DFT results

crystal & space group & theory & remark & formation energy [eV atom⁻¹] \\
\hline
orthorhombic Hf1 S8 Zr3 & Pmm2 & SevenNet-l3i5 (machine-learned potential) & - & -1.3 \\
rhombohedral B1 C1 Cr1 & R$\bar{3}$m & revTPSS & doubtful: it includes the strain energy of another functional's geometry & 0.3 \\